HfZrPtSe₆ (space group No. 8)
functional: optB88-vdW
hole mass (harmonic mean over directions): 0.544 m_e

Hg2SnGeAs4 (space group I-42m)
functional: DFT-PBEsol
volume: 26.7 Å³/atom

Ga₂AlNAs₂ (space group No. 156), on the lattice of In2AlNAs2
functional: DFT-HSE06
remark: without LO-TO splitting
top optical phonon: 530 cm-1

LiScRhSb (space group F-43m)
functional: PBEsol+DMFT
largest lasting moment of a d shell in the paramagnet: 0.000 μB
largest instantaneous moment of a d shell: 1.125 μB

VTiGe (space group No. 189)
functional: DFT-r2SCAN
volume: 15.1 Å³/atom

Sc3GaAlN5 (space group R3m)
functional: DFT-HSE06
mean electron mass: 1.84 m_e

KAgC2 (space group P4/mmm)
functional: rMS-RPBEl
volume: 26.5 Å³/atom

CoTiNi₂N (space group No. 123)
functional: DFT-HSE06
remark: doubtful
calculated band gap: 0.00 eV